DFT results

quartz (silicon(IV) oxide) (space group P3₂21), vanadium at the silicon position, net spin 1 μB at charge 0 and 2 μB at charge -1 / HISS + one-dimensional multiphonon theory with HSE06 coupling (remark: such values missed their lab check badly, and real capture can be far faster) / direct multiphonon capture cross-section at 300 K (electron capture at charge 0) 9.3e-23 cm²
gaseous bis(N,N'-diisopropylacetamidinato)magnesium (Mg(iPr-amd)2), C atom (bonded to 3 H and C; C-C 1.51 Å; one of 2 alike), isolated molecule / HSE06 ΔSCF on r²SCAN+rVV10 geometries (remark: its lab check passed, but lacked some of these elements) / core-level C 1s binding energy (from the vacuum level, calibrated to one measured line) 290.50 eV / core-level C 1s binding-energy shift (relative to C bonded to 4 H in gaseous CH4) -0.34 eV